With ωB97M-V with measured sublimation enthalpies, we obtain for the reaction Ru(cymene)(tmm)(g) + 4 H2(g) → Ru(s) + 7 C2H4(g) (cymene: p-cymene, tmm: trimethylenemethane) (remark: this method missed its lab check) a reaction enthalpy at 298 K of 1.55 eV.
With PW6B95-D3(BJ)//ωB97X-D3(BJ), we obtain for the gas-phase abstraction SiH2(CH3)2 + OH → SiH2(CH2)(CH3) + H2O a reaction enthalpy at 298 K of -64.3 kJ/mol.
With DFT (PBEsol), we obtain for a Sc dopant on a Mg site (Sc_Mg) in magnesium oxide (MgO) (space group Fm-3m) (defect charge of +1) an on-site force constant of Sc (in any direction) of 19.4 eV/Å².
With DFT (LDA), we obtain for anatase TiO2:Al,Li (1 Al replacing Ti, 1 interstitial Li, 8-formula-unit cell) (most stable configuration found, fully relaxed cell, P222 symmetry, ideal anatase axes with a ≤ b) (remark: not checked against measurements) a lattice constant a of 3.756 Å, a lattice constant b of 3.756 Å, a lattice constant c of 9.333 Å, a volume per formula unit of 32.92 Å³ and a largest deviation of a cell angle from 90° of 0.2 degrees.